First-principles data

## the reaction Ru(CH2CHCHCH2)(PhEt)* → Ru(PhEt)* + CH2CHCHCH2* on Ru(0001) precovered with 7.5 CO per nm², 1.59 nm² cell, PhEt: ethylbenzene
harmonic transition-state theory on optB88-vdW//rev-vdW-DF2 results
remark: the same calculation in rev-vdW-DF2 missed its lab check on clean surfaces' barriers; a lower path may have been missed; only an estimate, as no saddle converged; may be too fast, as any rise to the separated fragments isn't counted
base-10 logarithm of the reaction probability per incident gas molecule at 300 °C, if not blocked by the layer: -0.1

## the reaction Al(CH3)3* → Al(CH3)2* + CH3* on Mo(321) precovered with 7.2 CH3 per nm², 1.11 nm² cell
harmonic transition-state theory on rev-vdW-DF2 results
remark: this method missed its lab check on clean surfaces' barriers; the saddle has no imaginary mode on a rigid slab; the layer rearranges into a higher form than its reference, and a lower one may exist; the search may have missed a lower arrangement of the layer; may be too fast, as any rise to the separated fragments isn't counted
base-10 logarithm of the reaction probability per incident gas molecule at 300 °C, if not blocked by the layer: -9.4